Simulation summary

crystal  space group  system  functional  remark  result
As4TeO7  P-1  -  rev-vdW-DF2  -  V/N 18 Å^3/atom
WMn2Ge  P4/mmm  -  WC  -  reflectance R at λ = 589 nm 59.45 %; index of refraction n for 589 nm light 3.752; k at 589 nm 3.799; index of refraction n for 193 nm light 1.567; k at 193 nm 2.631
YNiGe2  Cmcm, #63  +1% biaxial strain in the (010) plane  PBEsol+DMFT  -  calculated band gap 0.0 eV
Ba3MgTa2O9  P-3m1, #164  at 3 GPa  HLE17  doubtful  m_h* (harmonic average over directions) 1.538 m₀
ZrRuIr2  P4/mmm  -  DFT-HSE06  doubtful: it includes the strain energy of another functional's geometry  formation energy per atom -0.7 eV atom⁻¹
Ba2Ir3Pt  R-3m  -  PET-OMat-S (machine-learned potential)  -  V/N 21 Å^3/atom
Hf2Se5S  Pm  -  r²SCAN+D3(BJ)  -  m_h* (harmonic average over directions) 0.535 m₀
ScIrAl  P-62m, #189  -  DFT-r2SCAN  -  K_0 147 GPa
CdI2-type HfTe2  -  +1.6% uniaxial strain along [11-20], other dimensions held  r²SCAN+D3(BJ)  -  electronic density of states near the Fermi level (within about 0.2 eV) 0.138 states/eV per atom; energy relative to the unstrained structure 1.826 meV/atom; σ_uniaxial (tensile > 0) 1.247 GPa
Co2Sb3  R-3c  -  PET-OMat-S (machine-learned potential)  without LO-TO splitting  highest optical phonon frequency at Γ 241 cm⁻¹
Ba2PdTe  R-3m  -  r²SCAN+rVV10  -  calculated E_g^dir 1.015 eV
CdSnBr6  P-3  -  LAK  doubtful: it includes the strain energy of another functional's geometry  formation energy per atom -1.0 eV atom⁻¹